Calculated properties

Within HSE06+D3, a 2D slab of indium gallium selenide (InGa$_3$Se$_4$) (space group Cm, #8) (1 layer) is found to have a calculated energy gap of 2.65 eV.

indium gallium aluminum antimonide (In$_3$Ga$_2$AlSb$_6$) (space group Pm, #6) was studied in HSEsol, where its calculated widest band gap in the vicinity of the Fermi level equals 0.733 eV and its calculated HOMO-LUMO gap equals 0.733 eV.

Na substituting for Ca in KCaCl3 (space group Cmcm) (1 in 6) was studied in r2SCAN+D3(BJ), where its total spin magnetic moment of the cell equals 0.999 Bohr magnetons and its maximum atom-resolved spin moment equals 0.159 Bohr magnetons.

Within HISS, the (101) surface of Rh4Pt5Zn (space group P4/mmm) (8.1 Å film) is found to have a calculated energy gap of 0.00 eV.

N on the O site (NO) (next to 2 Pb) in potassium lead oxide (K$_2$PbO$_3$) (space group Cmc2$_1$, #36) (1 in 18) was studied in SevenNet-0+D3(BJ) (machine-learned potential), where its ΔE$_{sub}$ equals 4.46 eV.

In$_9$GaSn$_2$ intermetallic (space group Pmmm, #47) was studied in PET-OMAD-S (machine-learned potential) (remark: doubtful: it relaxed to a cell whose proportions differ from the given one's by over 8%), where its formation energy from the elements equals 0.01 eV per atom.

A (100)-oriented surface of barium zinc oxide (BaZnO$_2$) (space group Pna2$_1$, #33) (6.3 Å film) was studied in PBEsol, where its valence band maximum below the vacuum level equals 3.28 eV.

GaBP$_2$ (space group P3m1, #156) was studied in HSE06, where its calculated energy gap equals 0.90 eV.

Within HSE06, a (110)-oriented surface of Cu$_2$HgSiS$_2$Se$_2$ (space group Fmm2, #42) (13.9 Å film) is found to have a valence band maximum below the vacuum level of 6.06 eV.

Within PBEsol, Zn substituting for Au (next to 6 Al and 3 Sc) in ScAuAl (space group P-62c) (1 in 12) is found to have an electronic density of states near the Fermi level (within about 0.4 eV) of 0.426 states/eV per atom.

Within MGGAC, Ga substituting for Co in C15 TiCo2 (space group Fd-3m) (6.25% Ga) is found to have an electronic density of states near the Fermi level (within about 0.4 eV) of 1.274 states/eV per atom.

Within r²SCAN, Pt$_5$NiGeSi$_2$ (space group Amm2, #38) is found to have a volume per atom of 14.5 Å3/atom.

Within HISS, a (010)-oriented surface of scandium silver selenide (ScAgSe$_2$) (space group P2$_1$2$_1$2$_1$, #19) (9.8 Å film) is found to have an E$_{vac}$ − E$_{CBM}$ of 3.84 eV.

Zr substituting for La in La2Cu2O5 (space group Pbam) (1 in 8) was studied in r²SCAN, where its electronic density of states near the Fermi level (within about 0.4 eV) equals 0.257 states/eV per atom.

Within r²SCAN, a neutral Sn-on-Al antisite in SnAl2O4 (space group Ama2) (42-atom cell) (remark: doubtful) is found to have a calculated widest band gap in the vicinity of the Fermi level of 1.491 eV.

Within HSE06, a (110)-oriented surface of MgZrPd$_2$ intermetallic (space group Fm$\bar{3}$m, #225) (4.6 Å film) (remark: doubtful: it includes the strain energy of another functional's geometry) is found to have a surface energy γ of 1.35 J/m².